Simulation summary

compound & space group & system & functional & remark & result \\
\hline
manganese-doped HfO$_2$, monoclinic P21/c polymorph, 9.38% cation-site substitution, 4.69% of O sites vacant as compensation & - & fully relaxed, single Hf$_{29}$Mn$_3$O$_{61}$ SQS & r2SCAN+rVV10 & - & mean Z* of Mn 2.41 e; mean Z* of Hf 5.05 e; mean Z* of O -2.52 e \\
the reaction Ru(Me-amd)(CO)* → Ru(CO)* + Me-amd* on Ru(0001) & - & Me-amd: N,N'-dimethylacetamidinate & RPBE//rev-vdW-DF2 & - & E$_{TS}$ − E$_{IS}$, with the adsorbed reactant as initial state 0.44 eV \\
CH$_3$NH* dissociation to CH$_2$NH* + H* on the TiN(100) surface exposing both N and Ti & - & - & harmonic transition-state theory on r2SCAN+rVV10//rev-vdW-DF2 & the same calculation in rev-vdW-DF2 missed its lab check on barriers & log10(k$_f$/s⁻¹) at 200 °C 1.6; log10(k$_f$/s⁻¹) at 300 °C 3.4; log10(k$_f$/s⁻¹) at 400 °C 4.6; lg(k$_{rev}$/s⁻¹) at 300 °C, site-normalised, unit coverages 12.5 \\
α-quartz silicon(IV) oxide & P3$_2$21 & As$_{\mathrm{Si}}$–F$_{\mathrm{i}}$ pair, charge -1, spin 1/2, about C1 symmetry, nucleus: As with 4 O at 1.77 to 1.86 Å and 1 F at 1.84 Å, part of the defect and with the most spin & DD-PBE0 on HSE06 geometries & this charge is never the stable one; the isotropic part lacks core polarization & ⁷⁵As isotropic hyperfine coupling constant a$_{iso}$ 4970 MHz; ⁷⁵As dipolar hyperfine coupling A$_{dip}$ (A∥ = A$_{iso}$ + 2A_dip) 110 MHz \\
wurtzite AlN alloyed with Zn and Zr at 16.7% and 16.7% of the cation sites, respectively & - & (0001) epitaxial film, -1% biaxial strain, alloy modeled by one Al$_{32}$Zn$_8$Zr$_8$N$_{48}$ SQS & r2SCAN+rVV10 & - & mean Z* of N normal to the c axis -2.72 e; mean Z*$_{33}$ of N (3 ∥ c) -2.87 e \\
4H-SiC & P63mc & B on Si's site next to interstitial H, 4H polytype, charge 0, C3v symmetry, local vibrational mode: the 2nd highest of 3, in a phonon gap & PBEsol at r2SCAN's lattice & its lab check passed, but had no case like this & vibrational wavenumber in the harmonic approximation using a cell with 96 sites and a single k point 663 cm^-1 \\
protolysis reaction Zn(C2H5)2(g) + (CH3)2NNH2(g) → Zn(CH3N(CH3)NH)(C2H5)(g) + C2H6(g) & - & - & ωB97X-D3(BJ) & - & change in entropy from reactants to products at 298 K and 1 bar -17.1 J/(mol K); change in zero-point energy on reaction -2.3 kJ mol⁻¹ \\
gaseous CrOCl⁺ & - & cation of: chlorooxochromium & ωB97M-V//ωB97X-D3(BJ) & a ground state's spin is unsure & spin multiplicity of the ground state 3 \\
H interstitial near the interface of noncrystalline SiO$_2$ on noncrystalline InGaZnO$_4$ (model 2) & - & distance to interface 1 = 0.1 Å, in a-InGaZnO$_4$, CN(O) = 1 at q = +1, CN(In) = 1 and CN(Zn) = 1 at q = -1 & hybrid DFT (HSE06) & one site in one model & total spin magnetic moment (q = -1) 0.00 μ_B; closest-neighbor bond length of the H atom, to In, charge state -1 1.763 Å; IAO-based partial atomic charge on H at total charge -1 -0.32 e \\
diamond cubic elemental silicon & Fd$\bar{3}$m & Au$_{\mathrm{Si}}$–N$_{\mathrm{Si}}$ pair, Cs geometry, charge q = +1 & DFT (r2SCAN) & - & average N–Si bond length (3 bonds of the defect N, 64-site supercell, single k-point) 1.859 Å; net spin magnetic moment 1 μ_B \\
Hf(NMe2)4 adsorbed on a free monolayer of WSe2 & - & coverage 0.66 per nm², intact & r2SCAN+rVV10 & - & Bader net charge on the adsorbed molecule or its fragments 0.01 e; vacuum level shift ΔE$_{vac}$ due to adsorption -0.15 eV \\
reduced-density amorphous InGaZnO$_4$ (ρ = 5.24 g cm⁻³) & - & O atom (bonded to 1 In and 3 Zn at 1.93 to 2.31 Å), quenched sample no. 8, free of defects & r2SCAN with semicore states & such values missed their lab check; a learned potential made the glass & ¹⁷O C_Q 1.68 MHz \\